Relaxed structures from a DFT study of these cases:
- the reaction Hf* + F* + Hdmae(g) → Hf(dmae)* + HF(g) (dmae = 2-dimethylaminoethoxide) at a top Hf atom (originally bonded to 6 F) on HfF4(100)
- the reaction Hf(dmae)* + 3 F* → Hf vacancy + HfF3(dmae)(g) (dmae = 2-dimethylaminoethoxide) at a top Hf atom (originally bonded to 6 F) on HfF4(100)
- the reaction Hf* + 4 F* → Hf vacancy + HfF4(g) at a top Hf atom (originally bonded to 6 F) on HfF4(100)
- the reaction Hf* + 4 F* + Hdmae(g) → Hf vacancy + HfF3(dmae)(g) + HF(g) (dmae = 2-dimethylaminoethoxide) at a top Hf atom (originally bonded to 6 F) on HfF4(100)
- the etch reaction HfF4(s) + Hdmae(g) → HfF3(dmae)(g) + HF(g) (dmae = 2-dimethylaminoethoxide) of bulk HfF4 (C2/c)
- a top Hf atom (originally bonded to 6 F) carrying 1 dmae (the surface has 1 F fewer; dmae = 2-dimethylaminoethoxide) on HfF4(100)

They can include metastable forms and reference structures, such as a clean host or a free molecule. Learned potentials proposed many of the starting structures, and made any amorphous part.

A slab (C4F127H10Hf32NO), relaxed in r2SCAN+rVV10 with the first 54 atoms held:
175
Lattice="12.5099 0 0 -3.1301 12.1119 0 0 0 32.5" pbc="T T F"
F 6.862 3.337 6
F -0.847 4.198 6.009
F -0.958 9.393 6
F 3.844 10.254 6.009
F 12.185 1.041 6.611
F 3.534 3.062 6.595
F 4.365 7.097 6.611
F 8.224 9.118 6.595
F 9.27 5.714 6.898
F 1.45 11.769 6.898
F 7.005 0.626 7.086
F -0.815 6.682 7.086
F 9.272 3.13 7.294
F 1.452 9.186 7.294
Hf 7.364 2.529 7.61
Hf 10.753 4.718 7.566
Hf -0.456 8.585 7.61
Hf 2.933 10.774 7.566
F 1.586 2.205 8.095
F 6.276 8.261 8.095
F 4.196 5.037 8.199
F 8.885 11.093 8.199
F 5.468 2.561 8.308
F 10.158 8.617 8.308
F 11.482 2.902 8.389
F 3.661 8.958 8.389
Hf -0.117 1.059 8.47
Hf 3.429 3.119 8.461
Hf 4.573 7.115 8.47
Hf 8.118 9.175 8.461
F 7.421 4.031 8.985
F -0.319 5.206 9.028
F -0.399 10.087 8.985
F 4.371 11.262 9.028
F 1.973 4.347 9.243
F 6.662 10.404 9.243
F 10.512 0.708 9.254
F 3.602 1.217 9.28
F 8.157 1.512 9.276
F 6.129 6.044 9.302
F 2.691 6.764 9.254
F 8.292 7.274 9.28
F 0.337 7.568 9.277
F -1.691 12.1 9.302
F 9.638 5.04 9.384
F 1.818 11.096 9.384
F 0.243 1.979 10.409
F 4.248 3.604 10.396
Hf 7.881 5.522 10.368
Hf 1.084 5.927 10.354
F 4.932 8.034 10.41
F 8.938 9.661 10.396
Hf 0.06 11.578 10.368
Hf 5.774 11.983 10.354
F 7.15 0.327 11.403
F 6.288 4.6 11.417
F 2.779 5.402 11.411
F -0.663 6.353 11.417
F -1.534 10.647 11.408
F 7.469 11.458 11.416
F 4.668 0.396 11.497
F 2.285 0.909 11.525
F 9.424 1.507 11.531
F 8.66 3.906 11.454
F 0.612 4.201 11.452
F 9.346 6.445 11.516
F 6.976 6.98 11.518
F 1.626 7.578 11.5
F 0.846 9.983 11.474
F 5.297 10.263 11.455
F 0.004 0.387 12.348
Hf 0.914 2.271 12.336
F 2.783 3.072 12.343
Hf 4.383 4.426 12.311
F 4.688 6.447 12.347
Hf 5.605 8.324 12.335
Hf 9.08 10.482 12.306
F 7.471 9.143 12.361
F 11.421 2.571 12.71
F 3.607 8.636 12.708
F 9.85 8.629 12.738
F 5.167 2.571 12.754
Hf 5.962 0.707 13.106
F 7.55 2.076 13.143
Hf 9.428 2.882 13.127
F 10.347 4.752 13.057
Hf 10.651 6.773 13.123
F -0.271 8.125 13.057
Hf 1.611 8.916 13.122
F 2.51 10.812 13.096
F 0.891 3.617 13.93
F 5.682 4.772 13.932
F 3.162 4.877 13.948
F 5.603 9.659 13.941
F -2.107 10.815 13.921
F 4.519 11.832 13.866
F 3.994 0.51 13.96
F 9.77 0.999 14.029
F 1.604 1.221 14.041
F 8.094 4.228 13.99
F -0.239 5.791 13.974
F 8.751 6.587 14.042
F 1.896 7.027 13.988
F 6.3 7.262 14.035
F 7.883 10.967 13.975
F 0.266 10.204 14.05
F -1.693 7.565 15.044
F 2.372 9.239 15.039
Hf 6.128 11.339 15.045
F 6.057 1.341 15.061
F 10.167 3.224 15.056
Hf 1.438 5.267 15.08
Hf 7.138 5.686 15.112
Hf -0.654 11.736 15.083
F 8.312 0.792 16.11
F 2.288 3.653 16.073
F 6.761 3.82 16.108
F 7.017 9.761 16.06
F 4.527 10.528 16.119
F -2.447 12.082 16.145
F -0.173 4.425 16.166
F 0.541 6.826 16.186
F -1.071 10.005 16.242
F 1.136 11.286 16.173
F 8.854 5.192 16.262
F 5.464 5.934 16.277
F 2.893 6.058 16.269
F 2.825 1.149 16.422
F 7.554 7.271 16.368
F 10.572 0.034 16.465
Hf 6.88 1.981 16.982
Hf 10.453 4.119 16.985
Hf -0.901 8.066 16.984
F 3.754 8.366 17.025
Hf 2.672 10.147 16.962
F 4.867 2.378 17.091
F 9.595 8.467 17.145
F 11.514 2.293 17.162
F 8.807 2.87 17.291
F 10.882 6.133 17.306
F 0.979 8.995 17.25
F 6.234 0.045 17.417
Hf 12.03 0.453 17.819
Hf 7.614 8.769 17.847
Hf 2.906 2.681 17.86
Hf 4.112 6.541 17.902
F 4.018 4.489 18.073
F 8.848 10.576 18.133
F 5.909 7.535 18.219
F 1.29 1.237 18.365
F 1.538 3.814 18.579
F 6.386 10.043 18.588
F 6.832 2.266 18.845
O 2.449 6.826 18.827
F 2.816 10.003 18.84
F 10.549 4.073 18.861
F -0.891 8.176 18.862
F 8.232 7.959 19.449
F 11.182 0.725 19.471
F 3.634 2.084 19.503
H 5.48 4.351 20.099
H 6.602 5.741 20.066
H 1.205 5.988 20.237
N 4.562 6.256 20.185
C 2.141 6.548 20.175
H 3.196 4.683 20.41
H 4.133 8.334 20.391
C 5.684 5.344 20.499
H 5.844 7.898 20.551
C 3.287 5.719 20.737
H 2.01 7.493 20.712
C 4.829 7.591 20.784
H 5.817 5.268 21.583
H 3.318 5.733 21.832
H 4.713 7.532 21.87

A slab (C4F127H10Hf32NO), relaxed in r2SCAN+rVV10 with the first 54 atoms held:
175
Lattice="12.5099 0 0 -3.1301 12.1119 0 0 0 32.5" pbc="T T F"
F 6.862 3.337 6
F -0.847 4.198 6.009
F -0.958 9.393 6
F 3.844 10.254 6.009
F 12.185 1.041 6.611
F 3.534 3.062 6.595
F 4.365 7.097 6.611
F 8.224 9.118 6.595
F 9.27 5.714 6.898
F 1.45 11.769 6.898
F 7.005 0.626 7.086
F -0.815 6.682 7.086
F 9.272 3.13 7.294
F 1.452 9.186 7.294
Hf 7.364 2.529 7.61
Hf 10.753 4.718 7.566
Hf -0.456 8.585 7.61
Hf 2.933 10.774 7.566
F 1.586 2.205 8.095
F 6.276 8.261 8.095
F 4.196 5.037 8.199
F 8.885 11.093 8.199
F 5.468 2.561 8.308
F 10.158 8.617 8.308
F 11.482 2.902 8.389
F 3.661 8.958 8.389
Hf -0.117 1.059 8.47
Hf 3.429 3.119 8.461
Hf 4.573 7.115 8.47
Hf 8.118 9.175 8.461
F 7.421 4.031 8.985
F -0.319 5.206 9.028
F -0.399 10.087 8.985
F 4.371 11.262 9.028
F 1.973 4.347 9.243
F 6.662 10.404 9.243
F 10.512 0.708 9.254
F 3.602 1.217 9.28
F 8.157 1.512 9.276
F 6.129 6.044 9.302
F 2.691 6.764 9.254
F 8.292 7.274 9.28
F 0.337 7.568 9.277
F -1.691 12.1 9.302
F 9.638 5.04 9.384
F 1.818 11.096 9.384
F 0.243 1.979 10.409
F 4.248 3.604 10.396
Hf 7.881 5.522 10.368
Hf 1.084 5.927 10.354
F 4.932 8.034 10.41
F 8.938 9.661 10.396
Hf 0.06 11.578 10.368
Hf 5.774 11.983 10.354
F 7.147 0.327 11.397
F 6.285 4.602 11.418
F 2.778 5.401 11.415
F -0.663 6.351 11.419
F -1.532 10.647 11.407
F 7.47 11.458 11.415
F 4.669 0.394 11.497
F 2.286 0.912 11.524
F 9.423 1.508 11.531
F 8.658 3.906 11.455
F 0.613 4.2 11.452
F 9.345 6.446 11.518
F 6.976 6.98 11.517
F 1.627 7.578 11.498
F 0.849 9.983 11.473
F 5.297 10.263 11.454
F 0.006 0.388 12.346
Hf 0.913 2.272 12.337
F 2.782 3.074 12.349
Hf 4.382 4.426 12.314
Hf 5.607 8.324 12.334
Hf 9.082 10.483 12.304
F 4.688 6.447 12.35
F 7.474 9.143 12.36
F 11.42 2.574 12.708
F 3.608 8.636 12.706
F 9.852 8.629 12.735
F 5.166 2.57 12.752
Hf 5.964 0.706 13.102
F 7.549 2.079 13.136
Hf 9.426 2.886 13.127
F 10.344 4.754 13.053
Hf 10.649 6.773 13.126
F -0.268 8.119 13.058
Hf 1.612 8.912 13.12
F 2.512 10.81 13.103
F 4.53 11.836 13.85
F 0.888 3.619 13.933
F 5.682 4.772 13.935
F 5.607 9.659 13.937
F -2.105 10.814 13.919
F 3.995 0.51 13.956
F 9.774 1.006 14.027
F 1.605 1.221 14.04
F 8.091 4.228 13.998
F 3.166 4.875 13.963
F -0.245 5.788 13.982
F 8.747 6.587 14.049
F 1.898 7.017 13.987
F 6.303 7.264 14.035
F 0.266 10.202 14.043
F 7.886 10.971 13.969
F -1.698 7.571 15.042
F 2.37 9.223 15.037
Hf 6.132 11.342 15.037
F 6.064 1.339 15.053
F 10.17 3.233 15.056
Hf 1.436 5.266 15.088
Hf 7.129 5.688 15.119
Hf -0.648 11.734 15.079
F 8.315 0.793 16.102
F 2.275 3.64 16.076
F 6.755 3.829 16.118
F 7.026 9.765 16.052
F 4.53 10.531 16.099
F -2.444 12.079 16.141
F -0.173 4.432 16.18
F 0.532 6.838 16.176
F -1.063 10.007 16.24
F 1.151 11.274 16.159
F 8.85 5.2 16.266
F 2.864 6.044 16.322
F 5.447 5.955 16.272
F 2.832 1.137 16.421
F 7.533 7.267 16.393
F 10.575 0.042 16.452
Hf 6.881 1.977 16.977
Hf 10.447 4.126 16.987
Hf -0.908 8.072 16.983
F 3.794 8.358 16.999
Hf 2.687 10.13 16.951
F 4.87 2.374 17.063
F 9.586 8.476 17.126
F 11.504 2.3 17.162
F 8.803 2.871 17.284
F 10.878 6.141 17.311
F 0.985 8.995 17.259
F 6.241 0.036 17.408
Hf 12.028 0.459 17.809
Hf 7.603 8.779 17.847
Hf 2.924 2.669 17.855
Hf 4.112 6.529 17.931
F 4.049 4.477 18.058
F 8.833 10.581 18.123
F 1.281 1.253 18.349
F 5.887 7.535 18.272
F 1.588 3.812 18.616
F 6.36 10.05 18.568
F 6.823 2.265 18.839
O 2.455 6.916 18.829
F 2.841 9.995 18.832
F 10.53 4.077 18.862
F -0.9 8.203 18.862
F 8.274 8.021 19.449
F 11.18 0.723 19.464
F 3.659 1.965 19.451
C 2.281 7.256 20.187
H 6.527 5.636 20.316
N 4.5 6.237 20.277
H 1.755 8.21 20.269
H 2.974 4.758 20.37
H 4.629 4.141 20.494
H 4.139 8.296 20.467
H 6.267 7.367 20.59
H 1.671 6.487 20.671
C 3.961 4.95 20.781
C 5.881 6.374 20.793
C 3.669 7.363 20.794
H 3.899 4.989 21.873
H 5.887 6.198 21.872
H 3.656 7.349 21.89

A slab (C4F127H10Hf32NO), relaxed in r2SCAN+rVV10 with the first 54 atoms held:
175
Lattice="12.5099 0 0 -3.1301 12.1119 0 0 0 32.5" pbc="T T F"
F 6.862 3.337 6
F -0.847 4.198 6.009
F -0.958 9.393 6
F 3.844 10.254 6.009
F 12.185 1.041 6.611
F 3.534 3.062 6.595
F 4.365 7.097 6.611
F 8.224 9.118 6.595
F 9.27 5.714 6.898
F 1.45 11.769 6.898
F 7.005 0.626 7.086
F -0.815 6.682 7.086
F 9.272 3.13 7.294
F 1.452 9.186 7.294
Hf 7.364 2.529 7.61
Hf 10.753 4.718 7.566
Hf -0.456 8.585 7.61
Hf 2.933 10.774 7.566
F 1.586 2.205 8.095
F 6.276 8.261 8.095
F 4.196 5.037 8.199
F 8.885 11.093 8.199
F 5.468 2.561 8.308
F 10.158 8.617 8.308
F 11.482 2.902 8.389
F 3.661 8.958 8.389
Hf -0.117 1.059 8.47
Hf 3.429 3.119 8.461
Hf 4.573 7.115 8.47
Hf 8.118 9.175 8.461
F 7.421 4.031 8.985
F -0.319 5.206 9.028
F -0.399 10.087 8.985
F 4.371 11.262 9.028
F 1.973 4.347 9.243
F 6.662 10.404 9.243
F 10.512 0.708 9.254
F 3.602 1.217 9.28
F 8.157 1.512 9.276
F 6.129 6.044 9.302
F 2.691 6.764 9.254
F 8.292 7.274 9.28
F 0.337 7.568 9.277
F -1.691 12.1 9.302
F 9.638 5.04 9.384
F 1.818 11.096 9.384
F 0.243 1.979 10.409
F 4.248 3.604 10.396
Hf 7.881 5.522 10.368
Hf 1.084 5.927 10.354
F 4.932 8.034 10.41
F 8.938 9.661 10.396
Hf 0.06 11.578 10.368
Hf 5.774 11.983 10.354
F 7.167 0.294 11.448
F 0.606 4.204 11.448
F 6.288 4.6 11.397
F 2.78 5.407 11.415
F -0.667 6.361 11.403
F -1.54 10.658 11.414
F 7.47 11.461 11.411
F 4.67 0.394 11.505
F 2.291 0.92 11.519
F 9.435 1.511 11.521
F 8.665 3.911 11.468
F 9.358 6.44 11.504
F 6.981 6.986 11.513
F 1.615 7.576 11.516
F 0.833 9.978 11.477
F 5.305 10.258 11.452
F 0.007 0.389 12.349
Hf 0.92 2.274 12.333
F 2.786 3.084 12.345
Hf 4.39 4.432 12.306
Hf 5.603 8.33 12.334
Hf 9.068 10.486 12.315
F 4.692 6.455 12.351
F 7.467 9.149 12.374
F 5.162 2.573 12.732
F 11.425 2.555 12.724
F 3.602 8.639 12.711
F 9.852 8.627 12.736
Hf 5.942 0.718 13.13
F 7.55 2.052 13.124
Hf 9.433 2.86 13.128
F 10.353 4.746 13.084
Hf 10.664 6.766 13.103
F -0.271 8.131 13.075
Hf 1.61 8.925 13.137
F 2.492 10.809 13.084
F 0.909 3.622 13.919
F 5.735 4.772 13.883
F -0.201 5.8 13.933
F 5.558 9.687 13.941
F -2.128 10.813 13.925
F 4.008 0.499 13.997
F 9.688 0.955 14.032
F 1.623 1.221 14.026
F 8.109 4.185 13.999
F 3.19 4.893 13.96
F 8.736 6.589 13.979
F 1.917 7.048 14.007
F 6.334 7.297 14.016
F 7.844 10.985 13.976
F 4.392 11.821 14.033
F 0.257 10.207 14.066
F 10.188 3.155 15.05
F -1.721 7.507 15.042
F 6.019 1.506 15.055
Hf 1.452 5.276 15.075
Hf 7.196 5.696 15.071
F 2.379 9.248 15.086
Hf 6.082 11.321 15.097
Hf -0.684 11.736 15.098
F 5.376 6.029 16.034
F 7.041 9.719 15.997
F 0.662 0.025 16.112
F 2.291 3.665 16.056
F -0.181 4.42 16.117
F 8.266 0.764 16.179
F 6.748 3.935 16.154
F 8.957 5.198 16.152
F 0.524 6.829 16.186
F -1.157 9.98 16.215
F 1.052 11.251 16.21
F 2.859 6.098 16.31
F 4.529 10.392 16.273
F 2.84 1.173 16.419
F 7.547 7.183 16.42
F 7.422 12.096 16.494
Hf 6.831 2.046 16.986
Hf 10.469 4.089 16.974
Hf -0.944 8.045 16.975
Hf 2.599 10.16 17.023
F 9.555 8.385 17.14
F 11.511 2.251 17.155
F 4.826 2.563 17.202
F 8.765 2.903 17.244
F 6.146 0.094 17.292
F 10.913 6.095 17.345
F 0.882 9.006 17.278
F 3.317 8.26 17.512
Hf 12.025 0.418 17.844
Hf 4.397 6.445 17.768
F 5.709 8.051 17.807
Hf 7.624 8.837 17.815
Hf 2.773 2.675 17.884
F 9.017 10.541 18.085
F 3.463 4.624 18.194
F 1.334 1.048 18.398
F 1.166 3.566 18.45
F 6.611 10.284 18.587
O 5.849 5.541 18.682
F 10.513 4.019 18.849
F 6.865 2.14 18.863
F -0.945 8.154 18.859
F 2.53 10.279 18.911
F 7.978 7.883 19.415
F 11.204 0.689 19.506
F 3.515 2.204 19.558
H 2.005 5.897 19.825
H 2.027 7.684 19.757
N 3.922 6.786 19.999
H 4.101 8.896 19.971
C 5.936 5.374 20.085
C 2.458 6.803 20.233
H 6.263 4.356 20.318
H 5.592 8.029 20.399
H 3.916 4.751 20.515
H 6.681 6.071 20.481
C 4.51 8.048 20.515
C 4.555 5.617 20.686
H 2.248 6.849 21.305
H 4.264 8.151 21.576
H 4.602 5.805 21.764

A slab (C4F127H10Hf32NO), relaxed in r2SCAN+rVV10 with the first 54 atoms held:
175
Lattice="12.5099 0 0 -3.1301 12.1119 0 0 0 32.5" pbc="T T F"
F 6.862 3.337 6
F -0.847 4.198 6.009
F -0.958 9.393 6
F 3.844 10.254 6.009
F 12.185 1.041 6.611
F 3.534 3.062 6.595
F 4.365 7.097 6.611
F 8.224 9.118 6.595
F 9.27 5.714 6.898
F 1.45 11.769 6.898
F 7.005 0.626 7.086
F -0.815 6.682 7.086
F 9.272 3.13 7.294
F 1.452 9.186 7.294
Hf 7.364 2.529 7.61
Hf 10.753 4.718 7.566
Hf -0.456 8.585 7.61
Hf 2.933 10.774 7.566
F 1.586 2.205 8.095
F 6.276 8.261 8.095
F 4.196 5.037 8.199
F 8.885 11.093 8.199
F 5.468 2.561 8.308
F 10.158 8.617 8.308
F 11.482 2.902 8.389
F 3.661 8.958 8.389
Hf -0.117 1.059 8.47
Hf 3.429 3.119 8.461
Hf 4.573 7.115 8.47
Hf 8.118 9.175 8.461
F 7.421 4.031 8.985
F -0.319 5.206 9.028
F -0.399 10.087 8.985
F 4.371 11.262 9.028
F 1.973 4.347 9.243
F 6.662 10.404 9.243
F 10.512 0.708 9.254
F 3.602 1.217 9.28
F 8.157 1.512 9.276
F 6.129 6.044 9.302
F 2.691 6.764 9.254
F 8.292 7.274 9.28
F 0.337 7.568 9.277
F -1.691 12.1 9.302
F 9.638 5.04 9.384
F 1.818 11.096 9.384
F 0.243 1.979 10.409
F 4.248 3.604 10.396
Hf 7.881 5.522 10.368
Hf 1.084 5.927 10.354
F 4.932 8.034 10.41
F 8.938 9.661 10.396
Hf 0.06 11.578 10.368
Hf 5.774 11.983 10.354
F 7.151 0.32 11.404
F 6.286 4.603 11.427
F 2.786 5.405 11.408
F -0.671 6.349 11.412
F -1.533 10.647 11.408
F 7.472 11.458 11.41
F 4.668 0.402 11.496
F 2.285 0.912 11.52
F 9.424 1.508 11.531
F 8.66 3.911 11.463
F 0.614 4.204 11.45
F 9.34 6.444 11.522
F 6.975 6.978 11.523
F 1.624 7.574 11.498
F 0.847 9.979 11.463
F 5.299 10.261 11.452
F 0.003 0.392 12.349
Hf 0.913 2.274 12.337
F 2.782 3.076 12.341
Hf 4.381 4.427 12.315
Hf 5.605 8.325 12.336
Hf 9.08 10.484 12.305
F 4.693 6.448 12.36
F 7.47 9.142 12.363
F 11.415 2.579 12.704
F 3.604 8.633 12.697
F 9.844 8.626 12.74
F 5.166 2.578 12.761
F -0.272 8.125 13.043
Hf 5.963 0.708 13.104
F 7.548 2.078 13.123
Hf 9.425 2.881 13.133
F 10.33 4.758 13.078
Hf 10.653 6.772 13.119
Hf 1.61 8.915 13.114
F 2.513 10.811 13.079
F 0.886 3.616 13.927
F 3.158 4.882 13.948
F 5.59 9.664 13.929
F -2.111 10.814 13.917
F 4.505 11.835 13.889
F 4.013 0.51 13.966
F 9.754 1 14.032
F 1.624 1.222 14.025
F 8.08 4.217 14.019
F 5.675 4.783 13.964
F -0.23 5.79 13.96
F 1.896 7.033 13.994
F 0.263 10.209 14.027
F 7.875 10.98 13.957
F 8.728 6.593 14.064
F 6.296 7.27 14.062
F -1.686 7.549 15.025
F 2.369 9.245 15.025
Hf 6.13 11.33 15.048
F 6.074 1.378 15.052
F 10.168 3.221 15.061
Hf 1.437 5.271 15.089
Hf 7.135 5.69 15.128
Hf -0.649 11.735 15.076
F 2.276 3.625 16.046
F 7.053 9.72 15.995
F 0.692 0.001 16.115
F 8.32 0.774 16.129
F 4.549 10.499 16.131
F 6.74 3.863 16.163
F -0.178 4.427 16.17
F 0.527 6.838 16.185
F -1.074 10.006 16.223
F 1.138 11.263 16.163
F 8.867 5.213 16.257
F 2.869 6.027 16.305
F 5.428 5.985 16.327
F 10.598 0.013 16.437
F 2.845 1.136 16.413
F 7.447 7.222 16.499
Hf 6.879 1.974 16.977
Hf 10.452 4.12 16.992
Hf -0.932 8.075 16.976
F 3.734 8.321 16.971
F 9.546 8.438 17.01
Hf 2.678 10.118 16.951
F 4.873 2.371 17.087
F 11.489 2.289 17.184
F 8.79 2.88 17.269
F 10.888 6.136 17.328
F 0.974 8.99 17.277
F 6.229 0.03 17.39
Hf 12.038 0.433 17.811
Hf 2.898 2.673 17.841
Hf 7.614 8.819 17.834
Hf 4.165 6.529 17.923
F 4.002 4.472 18.037
F 9.001 10.565 18.084
F 1.289 1.237 18.345
F 6.554 10.314 18.45
F 1.533 3.806 18.558
O 5.79 7.768 18.577
F 6.84 2.225 18.847
F 2.5 6.888 18.769
F -1 8.275 18.84
F 2.914 9.967 18.822
F 10.494 4.076 18.868
F 8.417 8.096 19.4
F 11.207 0.674 19.477
F 3.636 2.031 19.467
H 5.984 4.354 19.833
H 6.775 5.953 19.85
C 5.578 8.252 19.944
H 5.165 9.258 19.9
N 4.667 5.973 20.132
C 5.997 5.339 20.299
H 6.551 8.288 20.432
H 3.753 4.107 20.502
H 2.66 5.507 20.608
C 4.636 7.332 20.71
H 3.606 7.683 20.652
C 3.658 5.139 20.828
H 6.216 5.216 21.364
H 4.928 7.302 21.766
H 3.842 5.181 21.906
